| Crystal | Space group | System | Functional | Remark | Result |
|---|---|---|---|---|---|
| InSbSeTe2 | C2/m | +3% uniaxial strain along [010] | rVV10 | - | lowest optical phonon frequency at Γ (imaginary shown as negative) 37.72 1/cm |
| ordered In0.75Ga0.25As | P-4m2 | - | DFT (LDA) | without LO-TO splitting | ω_max(Γ) 246 1/cm |
| MgIrAgAl | F-43m | - | DFT-PBEsol | - | room-temperature resistivity 5.9 μΩ·cm |
| AlGaNbTi | Pmmm | - | DFT-PBEsol | - | polycrystalline shear wave velocity 3.225 km/s; elastic-constant Debye temperature T_D 428.4 K |
| ordered LaZn2Al0.5Ga1.5 | C222 | - | r2SCAN+SOC | doubtful | electronic DOS in a window of about ±0.2 eV centered on the Fermi energy 0.331 states/eV per atom |
| Cs2K2OIBr | I4mm | on the lattice of Cs2Rb2OIBr | DFT-r2SCAN | without LO-TO splitting | ω_max(Γ) 281 1/cm |
| Au2LaB2C | I4/mmm | - | DFT (LDA) | - | enthalpy of formation -0.28 eV/atom |
| ZnIrBa2O6 | Fm-3m | at 3 GPa | DFT-PBEsol | not the ground state; doubtful: two programs disagree under PBEsol | net magnetization 0.26 Bohr magnetons per atom |
| In2Ga2As3Sb | P3m1 | -0.5% biaxial strain in the (0001) plane | PET-OMat-S (machine-learned potential) | - | lowest optical phonon frequency at Γ (imaginary shown as negative) 30.61 1/cm |
| FrFeF6 | R-3 | - | HISS | - | conduction-band effective mass 2.79 mₑ |
| InCa2KBr6 | R3 | - | DFT (LDA) | - | enthalpy of formation -2.03 eV/atom |
| Ba2AlTaO6 | P4/mmm | - | DFT-r2SCAN | doubtful | conduction-band effective mass 0.44 mₑ |